Computed values

| formula | case | theory | remark | Fermi-referenced Ir 4f7/2 XPS binding energy calibrated to a single measured peak [eV] | Ir 4f7/2 core-level shift with respect to the substrate line [eV] |
|---|---|---|---|---|---|
| pristine Ir(111) | surface Ir atom (bonded to H and 9 Ir, and to Si of the adsorbate; 0.2 Å above the adsorbate-free surface's top heavy atom; one of 3 alike) beside reacted SiH3(NMe2) (split into C2H6NSi (on Ir) and 3 × H (on Ir)), θ = 0.98 nm⁻² | RPBE ΔSCF on r2SCAN+rVV10 geometries | its lab check passed, but had no case like this; other products may be lower | 60.76 | -0.04 |